Calculated properties

Task: estimate the r2SCAN+rVV10 result for neutral Ni on the Cu site (site 1 of 2) in Ni₃Cu₄ in I4/mmm, tetragonal (cell size N_atoms = 35).
Answer: mean density of states in a window of roughly ±0.4 eV centred on EF 0.813 states/eV per atom, spin polarization ratio near the Fermi energy -41.35 % and maximum local spin moment 0.710 μ_B

Q: What does hybrid DFT (HSE06) give for a Mo dopant on a Ti site in L12 TiAl₃ (1 of 8 replaced)?
A: The mean density of states in a window of roughly ±0.4 eV centred on EF is 0.465 states/eV per atom.

Task: estimate the SCAN result for A15 Nb₃Ge in Pm-3n, cubic.
Answer: mean density of states in a window of roughly ±0.4 eV centred on EF 1.056 states/eV per atom

Task: estimate the DFT (r2SCAN) result for a neutral N vacancy in Zr3N2 in R-3c (30-atom cell).
Answer: mean density of states in a window of roughly ±0.4 eV centred on EF 0.536 states/eV per atom